## Sc4BiSb3 (Cmmm)
r2SCAN results
ρ: 6.054 g/cm^3
average nearest-neighbor distance: 2.944 Å
a: 8.366 Å
unit-cell parameter b: 11.83 Å
c: 4.180 Å
average nearest-neighbor distance at the 6-coordinate Bi site: 2.983 Å

## Ca2AgIn (P4/mmm)
r2SCAN results
a: 5.361 Å
c: 3.726 Å
ρ: 4.697 g/cm^3
average nearest-neighbor distance: 3.264 Å

## orthorhombic Rb₄Li₂BiSb (Amm2, #38), -1.5% uniaxial strain along [001]
HSE12 results
volume: 40 Å³/atom

## monoclinic RbAg₂AuS₂ (C2/m, #12)
PBEsol results
calculated lowest direct bandgap: 1.903 eV

## La3ZnGa2 (P4/mmm)
r2SCAN results
density of electronic states g(E) within roughly 0.2 eV on either side of the Fermi level: 0.806 states/eV per atom
G_Hill: 26.41 GPa
aggregate Young's modulus Y (VRH): 67.82 GPa
elastic modulus C11: 73.78 GPa
elastic modulus C12: 38.38 GPa
elastic modulus C13: 42.36 GPa

## tetragonal Mg₂SSe (P4̄m2, #115), +1% biaxial strain in the (100) plane
r2SCAN results
lowest zone-centre optic mode frequency (negative when imaginary): 108.3 cm-1
Tr(κ_L)/3 at room temperature: 20.74 W/(m·K)
κ_L perpendicular to c at room temperature: 22.27 W/(m·K)
lattice contribution to the c-axis thermal conductivity at room temperature: 17.68 W/(m·K)
average κ_L at room temperature (isotopically pure): 22.22 W/(m·K)

## tetragonal In₃Al₂P₅ (I4̄m2, #119)
r2SCAN results
remark: without LO-TO splitting
highest-frequency Γ mode without LO–TO splitting: 430 cm-1

## B3 aluminium phosphide
PBEsol results
calculated energy band gap: 1.5 eV
experimental value: band gap = 2.52 eV (0 K, indirect)